First-principles data

Calculations on cubic Na<sub>4</sub>Li<sub>8</sub>Sn<sub>3</sub>P (Pm-3m) with r2SCAN, for the best-conducting or the mean polarisation yield an energy of the lowest plasmon for the best-conducting or the mean polarisation of 1.95 eV. With GGA-PBEsol, we obtain for the (111) surface of WAlB (Cmcm) a work function of 4.5 eV.